## Y5Mo2O12 (space group C2/m), +1.5% uniaxial strain along [100]
r²SCAN results
longest distance from Mo to its first shell of neighbours: 2.113 Å
mean transverse strain: -0.434 %

## cubic WS3 (space group Pm-3m, No. 221), -0.5% uniaxial strain along [111]
LDA results
remark: doubtful: the k-mesh, or the interpolation on it, may be too coarse
volume: 24.6 Å³ per atom

## triclinic C22H18Cl2N2Pd (space group P-1, No. 2), at 2 GPa
rVV10 results
remark: without LO-TO splitting
highest zone-center phonon: 3140 cm⁻¹

## C15 ZrW2
PET-OMAD-S (machine-learned potential) results
bulk modulus: 209 GPa

## cubic Cs2RbIrO6 (space group Fm-3m, No. 225)
PET-OMat-S (machine-learned potential) results
volume: 20.5 Å³ per atom

## tetragonal Na2SeCl2Br4 (space group I4/m, No. 87)
r²SCAN results
formation energy: -1.00 eV per atom

## orthorhombic SiSe2 (space group Ibam), -1.5% biaxial strain in the (001) plane
MACE-MPA-0+D3(BJ) (machine-learned potential) results
energy relative to the unstrained cell: 1.391 meV/atom
mean in-plane stress, positive in tension: -0.526 GPa

## TiAg (space group I41/amd)
EAM (force field) results
shear modulus (Hill average): 30.41 GPa
Young's modulus (Hill average): 83.73 GPa
energy relative to the P4/mmm structure: 0.78 meV/atom
Poisson's ratio (Hill average): 0.377
longitudinal speed of sound in a polycrystal: 4.587 km/s
transverse speed of sound in a polycrystal: 2.041 km/s

## Cs3TaSe4 (space group I-42m)
DD-RSH-CAM results
calculated smallest direct gap: 4.430 eV

## 4H-GeC, -3% uniaxial strain along [0001]
LDA results
mean electronic relative permittivity: 7.875
long-wavelength refractive index (mean over directions): 2.806
birefringence (extraordinary less ordinary index): -0.038

## orthorhombic Ga4Al4P5As3 (space group Pmm2, No. 25), at 8 GPa
PBEsol results
volume: 19.5 Å³ per atom

## triclinic C8H12O4 (space group P-1, No. 2)
vdW-DF3-opt2 results
calculated band gap: 3.17 eV